First-principles data

[r²SCAN+SOC] BaMg₂Ag₄Zn (space group R3̄m, #166), Mg_Ba (q = 0) center, simulation box of 32 atoms: DOS within ~0.4 eV of E_F = 0.380 states/eV per atom
[r²SCAN+D3(BJ)] Hf5Ga2C3 (space group C2/m), neutral C vacancy (site 1 of 2), 30-atom cell: DOS within ~0.4 eV of E_F = 0.316 states/eV per atom
[GGA-PBEsol] Au₄Sn₃Sb (space group Pmm2, #25): DOS within ~0.4 eV of E_F = 0.433 states/eV per atom, maximum zone-centre vibrational frequency of the computational cell = 132.7 1/cm
[r²SCAN] La₄Sn₃ (space group I4̄3d, #220), Cᵢ (q = 0) center, simulation box of 28 atoms (remark: doubtful: the average over energy may be far from the value at the Fermi level itself, and can even change the other way): DOS within ~0.4 eV of E_F = 0.457 states/eV per atom
[r²SCAN+D3(BJ)] Mo3VS6Se2 (space group Cm): DOS within ~0.4 eV of E_F = 0.316 states/eV per atom
[r²SCAN] Pd₇Ge (space group Fm3̄m, #225), V_Ge (q = 0) center, simulation box of 32 atoms: DOS within ~0.4 eV of E_F = 1.190 states/eV per atom
[rev-vdW-DF2] V₅GaGe₂ (space group C2/c, #15), Ge_V (q = 0) center (6-fold site), simulation box of 32 atoms: DOS within ~0.4 eV of E_F = 0.827 states/eV per atom
[r²SCAN+D3(BJ)-ATM] Mg₁₁YCu (space group C2/m, #12), Li_Mg center (next to 1 Cu, 9 Mg and 2 Y), with 9.09% lithium: DOS within ~0.4 eV of E_F = 0.468 states/eV per atom
[mBEEF] CaTa₂Ru₃ (space group P4/mmm, #123): DOS within ~0.4 eV of E_F = 0.517 states/eV per atom
[HSE] Mg₂Ta₂Ir₃ (space group R3̄m, #166), Ag_Ir center (11-fold site), substituted fraction x = 1/12: DOS within ~0.4 eV of E_F = 0.237 states/eV per atom
[HSE] Sc2Pd2Sn (space group P4/mbm), Sb substituting for Sn, 1 in 6: DOS within ~0.4 eV of E_F = 0.424 states/eV per atom
[HSE] YFeC (space group P4₂/mmc, #131), Zn_Fe center, substituted fraction x = 1/8 (remark: doubtful: the cell isn't fully relaxed): DOS within ~0.4 eV of E_F = 0.222 states/eV per atom, spin polarisation near the Fermi level = -3.60 %, total spin magnetic moment of the cell = 19.53 μ_B, maximum local spin moment = 2.843 μ_B
[GGA-PBEsol] ScRuPb₂O₆ (space group P2₁/c, #14), Pb_Sc (q = 0) center, simulation box of 40 atoms (remark: not the ground state): DOS within ~0.4 eV of E_F = 0.373 states/eV per atom, spin polarisation near the Fermi level = -4.60 %, total spin magnetic moment of the cell = 8.452 μ_B, maximum local spin moment = 1.142 μ_B
[LDA] Y₂ScZr₃N₆ (space group C2/m, #12): DOS within ~0.4 eV of E_F = 0.253 states/eV per atom
[MS-B86bl] Y2SbTe (space group R-3m), neutral Sb vacancy, 28-atom cell: DOS within ~0.4 eV of E_F = 0.453 states/eV per atom
[vdW-DF-cx] ZrTi₂PdO (space group I4/mcm, #140): DOS within ~0.4 eV of E_F = 0.810 states/eV per atom